{"compound": "orthorhombic InS (010)/hexagonal CdS (10-10) heterojunction", "method": "r2SCAN+rVV10 with HSE06 band edges", "hole barrier from InS into CdS [eV]": 0.440, "electron barrier from CdS into InS [eV]": 0.136}
{"compound": "monolayer GeS stacked on monolayer HfSe3", "method": "r2SCAN+rVV10", "interfacial binding energy (Eb) [meV Å⁻²]": 16.8, "interlayer distance [angstrom]": 3.39, "interlayer dipole step [eV]": 0.0746}
{"compound": "orthorhombic SrSn (010) on top of cubic TiN (100)", "method": "r2SCAN+rVV10", "interface separation energy [J/m²]": 0.749, "minimum distance across the interface d_min [angstrom]": 2.75, "work function of SrSn minus that of TiN [eV]": -0.763}
{"compound": "junction between La0.5Bi0.5Al0.75Sc0.25O3 and LaGaO3, pseudomorphic on LaGaO3(001)", "method": "a dielectric-dependent hybrid + spin-orbit coupling", "remark": "this method failed a lab check: barrier for electrons", "electron barrier from La0.5Bi0.5Al0.75Sc0.25O3 into LaGaO3 [eV]": 1.18}